DFT results

DFT (PBEsol) gives CaZrSn2O7 [No. 5] an ε(0) of 12.2. DFT (PBEsol) gives K2SnMg2Te4 [No. 12] a theoretical electronic band gap of 1.03 eV. SevenNet-l3i5 (machine-learned potential) gives Ca2IrPtN2 [No. 47] (remark: without LO-TO splitting) a highest Γ-point phonon frequency of 827 cm⁻¹. rMS-RPBEl predicts that CuAu-ordered copper aluminum diselenide has a ΔEf of -0.55 eV atom⁻¹. In experiments on SnO2 (P42/mnm), the static permittivity is 9 (ceramic). r2SCAN+D3(BJ)-ATM predicts that tin dioxide [No. 154] has an ε(0) of 8.0. r2SCAN meta-GGA predicts that RuNi2Ag [No. 166] (on the lattice of CoNi2Ag) (remark: without LO-TO splitting) has a highest Γ-point phonon frequency of 277 cm⁻¹. HSE06 hybrid DFT gives CdSnS2 [No. 12] (+1.2% biaxial strain in the (001) plane) a theoretical electronic band gap of 0.32 eV. rSCAN gives GaAlB2As4 [No. 38] an effective mass of electrons of 0.24 mₑ.